DFT results

single oxygen vacancy with an added NH unit near the amorphous La₂O₃/amorphous SiO₂ heterointerface, 0.5 Å into the amorphous La2O3 from interface 1 by HISS (remark: one site in one model; the glass itself may hold the carrier; the passivant doesn't stay bonded at the defect; includes a wider rearrangement of the stack; its depth differs with its charge; the same calculation in HSE06 missed its lab check) -> transition level above valence band of amorphous La2O3 (0/-2) 4.71 eV